First-principles data

B19 VPt, at 10 GPa
functional: r²SCAN
longest distance from V to its first shell of neighbours: 2.748 Å
change in volume: -3.482 %

orthorhombic VTiSi4 (F222), -3% biaxial strain in the (001) plane
functional: r²SCAN
longest distance from V to its first shell of neighbours: 2.649 Å
strain normal to the (001) plane: 1.015 %

orthorhombic V11Mo (Immm), +1.5% uniaxial strain along [010]
functional: r²SCAN
longest distance from V to its first shell of neighbours: 3.053 Å
mean transverse strain: -0.490 %

orthorhombic VNiSi (Pnma)
functional: r²SCAN
longest distance from V to its first shell of neighbours: 3.216 Å

orthorhombic VRh (Cmmm), -2.25% uniaxial strain along [010]
functional: r²SCAN
longest distance from V to its first shell of neighbours: 2.806 Å
mean transverse strain: 0.776 %

V8O15 (P-1)
functional: r²SCAN
longest distance from V to its first shell of neighbours: 2.150 Å

monoclinic Li3VO4 (P2/c), -3% uniaxial strain along [010]
functional: HSE06
longest distance from V to its first shell of neighbours: 1.856 Å
mean transverse strain: 0.531 %

V3GeN (Cmcm), +3.6% biaxial strain in the (001) plane
functional: r²SCAN
longest distance from V to its first shell of neighbours: 2.053 Å
strain normal to the (001) plane: -2.844 %

monoclinic Ag2VPO6 (C2/m), -1% biaxial strain in the (100) plane
functional: HSE06
longest distance from V to its first shell of neighbours: 1.673 Å
strain normal to the (100) plane: 0.782 %

orthorhombic VSe (Cmcm), +1.5% uniaxial strain along [010]
functional: PBEsol
longest distance from V to its first shell of neighbours: 2.574 Å
mean transverse strain: -0.411 %

V4Pd5Pt3 (C2), +4.5% biaxial strain in the (001) plane
functional: r²SCAN
longest distance from V to its first shell of neighbours: 3.017 Å
strain normal to the (001) plane: -4.943 %

V2NiAl2B2 (Cmmm), -2% biaxial strain in the (001) plane
functional: r²SCAN
longest distance from V to its first shell of neighbours: 2.236 Å
strain normal to the (001) plane: 1.524 %